Crystal & System & Method & Remark & Total energy referenced to the bulk P42/mnm rutile phase and isolated HF molecules (T = 0 K) [meV per cation] & E$_{bulk}$(parent crystal) − E$_{bulk}$(rutile, P42/mnm) [meV per cation] \\
\hline
I41/amd TiO$_2$ (anatase) as a freestanding (101) slab 4 cation layers thick & 2×1 cell, with 4 HF taken up on each face per 39 Å² cell & r2SCAN+rVV10 & not checked against measurements; these methods wrongly put other TiO2 phases below rutile & -317.0 & -4.3 \\